Simulation summary

Within r2SCAN+rVV10, orthorhombic Tl₃Se₂S (No. 71) is found to have a width of the photon-energy range with hyperbolic dispersion of 0.40 eV and an absorptive part ε2 of the interband dielectric function averaged from 800 to 2500 nm of 6.1. rhombohedral Mg₂Pt₃Ge₂ (No. 160) was studied in DFT (r2SCAN), where its width of the photon-energy range with hyperbolic dispersion equals 0.00 eV and its absorptive part ε2 of the interband dielectric function averaged from 800 to 2500 nm equals 40. Within DFT (r2SCAN), rhombohedral Ag₃Zn₂Al₆ (No. 166) is found to have a width of the photon-energy range with hyperbolic dispersion of 0.00 eV and an absorptive part ε2 of the interband dielectric function averaged from 800 to 2500 nm of 75. YbSi2 (I41/amd) was studied in DFT (r2SCAN), where its width of the photon-energy range with hyperbolic dispersion equals 0.00 eV and its absorptive part ε2 of the interband dielectric function averaged from 800 to 2500 nm equals 43. tetragonal Sr₂Rh₃AgBi₄ (No. 115) was studied in r2SCAN+rVV10, where its width of the photon-energy range with hyperbolic dispersion equals 0.00 eV and its absorptive part ε2 of the interband dielectric function averaged from 800 to 2500 nm equals 30. orthorhombic Nb₃Ag (No. 65) was studied in DFT (r2SCAN), where its width of the photon-energy range with hyperbolic dispersion equals 0.00 eV and its absorptive part ε2 of the interband dielectric function averaged from 800 to 2500 nm equals 57. Within DFT (r2SCAN), monoclinic InSn₂ (No. 12) is found to have a width of the photon-energy range with hyperbolic dispersion of 0.00 eV and an absorptive part ε2 of the interband dielectric function averaged from 800 to 2500 nm of 59. Within DFT (r2SCAN), orthorhombic Sr₂PdSn₆ (No. 38) is found to have a width of the photon-energy range with hyperbolic dispersion of 0.00 eV and an absorptive part ε2 of the interband dielectric function averaged from 800 to 2500 nm of 27. tetragonal Ca₂MgCu₃Ga₄ (No. 115) was studied in DFT (r2SCAN), where its width of the photon-energy range with hyperbolic dispersion equals 0.00 eV and its absorptive part ε2 of the interband dielectric function averaged from 800 to 2500 nm equals 30. Zr3PtAl3 (Cmcm) was studied in DFT (r2SCAN), where its width of the photon-energy range with hyperbolic dispersion equals 0.00 eV and its absorptive part ε2 of the interband dielectric function averaged from 800 to 2500 nm equals 33. Within DFT (r2SCAN), rhombohedral ScMg₃Pd₃ (No. 160) is found to have a width of the photon-energy range with hyperbolic dispersion of 0.00 eV and an absorptive part ε2 of the interband dielectric function averaged from 800 to 2500 nm of 50. Within r2SCAN+rVV10, trigonal Ba₂Pt (No. 164) is found to have a width of the photon-energy range with hyperbolic dispersion of 0.00 eV and an absorptive part ε2 of the interband dielectric function averaged from 800 to 2500 nm of 17.